First-principles data

- GeSiS₂Se₂ (space group P1), P1 atomic arrangement with 58% mixed pairs: GGA-PBE (remark: doubtful: it includes the strain energy of another functional's geometry) relative energy taking the C2 atomic ordering with 67% unlike-species pairs as zero 0.179 meV per atom